Task: estimate the DFT (r2SCAN) result for Ag3 Au2 Ca3 (space group #189).
Answer: E_form -0.52 eV/atom

Task: estimate the DFT (r2SCAN) result for silver antimony selenide (space group #15).
Answer: E_form -0.21 eV/atom
Measurements on AgSbSe2 (Fm-3m) find a formation enthalpy of -91 kJ/mol (298 K, EMF).

Q: What does r2SCAN+rVV10 give for Ac1 La3 Rb4 Te8 (space group #166)?
A: The E_form is -1.75 eV/atom.

Task: estimate the r2SCAN+rVV10 result for Cd1 Rb1 S3 Sb1 (space group #11).
Answer: E_form -0.78 eV/atom

Q: What does r2SCAN+rVV10 give for C8H14O10S2 (space group #4)?
A: The E_form is -0.62 eV/atom.

Q: What does DFT (r2SCAN) give for SrAg3Zn2 (space group Cmcm)?
A: The E_form is -0.21 eV/atom.

Task: estimate the r2SCAN+rVV10 result for Ba4 S11 Sb2 Si1 (space group #36).
Answer: E_form -1.44 eV/atom

Q: What does DFT (r2SCAN) give for Ba2 K3 O6 Os1 (space group #12)?
A: The E_form is -1.92 eV/atom.

Q: What does DFT (r2SCAN) give for La3As2O7Br (space group P42/mnm)?
A: The E_form is -2.83 eV/atom.

Q: What does DFT (r2SCAN) give for Ge1 Ir1 Mg2 (space group #194)?
A: The E_form is -0.53 eV/atom.

Q: What does DFT (r2SCAN) give for As1 N4 Ti6 (space group #63)?
A: The E_form is -1.65 eV/atom.

Task: estimate the DFT (r2SCAN) result for Ce1 Fe2 H6 (space group #191).
Answer: E_form -0.31 eV/atom